First-principles data

HSE06 gives La2 Mg1 N1 Zn1 (P4/mmm) a bulk modulus of 69 GPa.
PBEsol predicts that Na2 O1 (Fm-3m) has a theoretical band gap of 1.9 eV.
HSE06+D3(BJ) gives S1 Ta6 Te3 (Amm2) (uniaxially strained by -1% along [010]) a volume of 20 Å³ per atom.
LDA gives Ag2HgPbS2Te2 (Fmm2) a density of states within about 0.2 eV of the Fermi level of 0.337 states/eV per atom.